Simulation summary

baddeleyite-type HfO2, silicon atom occupying a hafnium lattice site (SiHf), charge -1, spin 1/2, about C1 symmetry, nucleus: Hf with 7 O at 2.03 to 2.24 Å, 3.46 Å from the atom with the most spin; r2SCAN on HSE06 geometries (remark: the isotropic part lacks core polarization); isotropic ¹⁷⁷Hf hyperfine coupling a: 14.8 MHz; axial ¹⁷⁷Hf hyperfine coupling b (A∥ = a + 2b): 0.84 MHz